Computed values

Formula & Symmetry & Case & Theory & Remark & Result \\
\hline
CoGaAl2 & Cmcm & under biaxial strain of -3% in the (010) plane & PET-OMat-S (machine-learned potential) & - & energy relative to the unstrained cell 14.21 meV/atom; mean in-plane stress, positive in tension -5.546 GPa \\
AlB2-type CrB2 & P6/mmm & +3% biaxial strain in the (0001) plane, other dimensions held & PET-OMat-S (machine-learned potential) & - & energy relative to the unstrained cell 26.90 meV/atom; mean in-plane stress, positive in tension 17.64 GPa \\
fergusonite lanthanum orthoniobate & C2/c & shear strain of +1.5% between the [100] and [010] directions & PET-MAD-S 1.6+D3(BJ) (machine-learned potential) & - & energy relative to the unstrained cell 0.466 meV/atom; shear stress 0.715 GPa \\
15R-carborundum & - & shear strain of +2.25% between the [11-20] and [1-100] directions & Tersoff (force field) & - & energy relative to the unstrained cell 3.404 meV/atom; shear stress 4.801 GPa \\
Cr3WTi2C6 & C2/m & under uniaxial strain of -4.5% in the [010] direction, other dimensions fixed & BEEF-vdW & doubtful & energy relative to the unstrained cell 27.80 meV/atom; uniaxial stress, positive in tension -22.04 GPa \\
CdHgZn2Te4 & Pm & biaxially strained by +2.4% in the (001) plane, cell otherwise fixed & HSE06 & doubtful: two programs disagree under PBEsol & energy relative to the unstrained cell 10.32 meV/atom \\
c-boron nitride & - & under biaxial strain of +2% in the (111) plane & PBEsol & - & energy relative to the unstrained cell 14.63 meV/atom; mean in-plane stress, positive in tension 19.48 GPa \\
Rb2KAs & P63/mmc & under biaxial strain of +0.5% in the (0001) plane & r²SCAN & - & energy relative to the unstrained cell 0.185 meV/atom; mean in-plane stress, positive in tension 0.161 GPa \\
Li2SnF6 & P321 & +2% biaxial strain in the (10-10) plane, other dimensions held & PBEsol & - & energy relative to the unstrained cell 2.283 meV/atom; mean in-plane stress, positive in tension 1.484 GPa \\
Mn2CoAl & F-43m & biaxially strained by +1.5% in the (110) plane, cell otherwise fixed & MACE-MPA-0 (machine-learned potential) & - & energy relative to the unstrained cell 4.974 meV/atom; mean in-plane stress, positive in tension 4.382 GPa \\
antimony selenide iodide & Pnma & under biaxial strain of +1.5% in the (001) plane & r2SCAN+D3(BJ) & - & energy relative to the unstrained cell 1.695 meV/atom; mean in-plane stress, positive in tension 0.574 GPa \\
Zn2Ga3AlO8 & R-3m & shear strain of +1.8% between the [1-100] and [0001] directions & PBEsol & - & energy relative to the unstrained cell 0.821 meV/atom; shear stress 1.403 GPa \\
Ti5Al & Cmmm & under biaxial strain of +1.6% in the (001) plane & PET-MAD-S 1.6 (machine-learned potential) & - & energy relative to the unstrained cell 3.330 meV/atom; mean in-plane stress, positive in tension 1.807 GPa \\
HgZnSSe & R3m & under biaxial strain of -3% in the (0001) plane & Stillinger-Weber (force field) & - & energy relative to the unstrained cell 13.72 meV/atom; mean in-plane stress, positive in tension -2.978 GPa \\
Sc2Si4O11 & P-1 & -1.6% strain applied along the [100] axis & rev-vdW-DF2 & - & energy relative to the unstrained cell 1.572 meV/atom; uniaxial stress, positive in tension -1.982 GPa \\
Bi3SbSe2Te4 & Pm & under biaxial strain of -2% in the (010) plane & r2SCAN+D3(BJ) & - & energy relative to the unstrained cell 5.630 meV/atom; mean in-plane stress, positive in tension -1.443 GPa \\
Fe2Mn3Pt & P-3m1 & -3.6% biaxial strain in the (0001) plane & PBEsol & doubtful & energy relative to the unstrained cell 50.32 meV/atom \\
MgAl2GeO6 & P-3m1 & under biaxial strain of -0.8% in the (0001) plane & r2SCAN+D3(BJ) & - & energy relative to the unstrained cell 2.026 meV/atom; mean in-plane stress, positive in tension -3.631 GPa \\
Ti3MoAl2 & P-3m1 & under uniaxial strain of +1.5% in the [0001] direction, other dimensions fixed & PET-OMAD-S (machine-learned potential) & - & energy relative to the unstrained cell 2.527 meV/atom; uniaxial stress, positive in tension 3.441 GPa \\
TiSi3O8 & P2/m & under biaxial strain of +1.5% in the (001) plane & SevenNet-0 (machine-learned potential) & - & energy relative to the unstrained cell 5.713 meV/atom; mean in-plane stress, positive in tension 7.000 GPa \\
BaPdS2 & Cmcm & under biaxial strain of -3% in the (001) plane & optB88-vdW & - & energy relative to the unstrained cell 17.23 meV/atom; mean in-plane stress, positive in tension -3.748 GPa \\
La5Cd2Sn & I4/mcm & -1.2% biaxial strain in the (001) plane & PET-OMat-S (machine-learned potential) & - & energy relative to the unstrained cell 1.127 meV/atom; mean in-plane stress, positive in tension -0.440 GPa \\
Mn2Ga5 & P4/mbm & -4.5% biaxial strain in the (001) plane, other dimensions held & PET-OMat-S (machine-learned potential) & - & energy relative to the unstrained cell 56.92 meV/atom; mean in-plane stress, positive in tension -15.04 GPa \\
cubic strontium tin oxide & - & under biaxial strain of -1.5% in the (111) plane & CHGNet 0.3.0 (machine-learned potential) & - & energy relative to the unstrained cell 4.522 meV/atom; mean in-plane stress, positive in tension -3.603 GPa \\
CsLaSTe & R3m & under biaxial strain of -1.2% in the (0001) plane & r²SCAN & - & energy relative to the unstrained cell 2.312 meV/atom; mean in-plane stress, positive in tension -0.787 GPa \\
MgHgGe2P4 & I-4 & -1.2% strain applied along the [001] axis & SevenNet-0+D3(BJ) (machine-learned potential) & - & energy relative to the unstrained cell 0.310 meV/atom; uniaxial stress, positive in tension -0.373 GPa \\
VMoNi8 & P4/m & +1.6% strain applied along the [100] axis & PET-OMat-S (machine-learned potential) & - & energy relative to the unstrained cell 1.476 meV/atom; uniaxial stress, positive in tension 2.644 GPa \\
L12 Pt3Al & - & under biaxial strain of -1.6% in the (110) plane & MEAM (force field) & - & energy relative to the unstrained cell 8.251 meV/atom; mean in-plane stress, positive in tension -5.686 GPa \\
TiW2AlC2 & P63/mmc & biaxially strained by +3% in the (0001) plane, cell otherwise fixed & SevenNet-l3i5 (machine-learned potential) & - & energy relative to the unstrained cell 30.68 meV/atom; mean in-plane stress, positive in tension 12.47 GPa \\
TiMoMn4 & F-43m & under biaxial strain of +0.8% in the (001) plane & r²SCAN & - & energy relative to the unstrained cell 1.067 meV/atom; mean in-plane stress, positive in tension 1.758 GPa \\
CrPt2Cd & P4/mmm & +1.2% strain applied along the [110] axis & MACE-MPA-0 (machine-learned potential) & - & energy relative to the unstrained cell 0.839 meV/atom; uniaxial stress, positive in tension 1.404 GPa \\
Heusler MnCo2Si & Fm-3m & +2% biaxial strain in the (111) plane, other dimensions held & PET-OMat-S (machine-learned potential) & - & energy relative to the unstrained cell 13.18 meV/atom; mean in-plane stress, positive in tension 9.079 GPa \\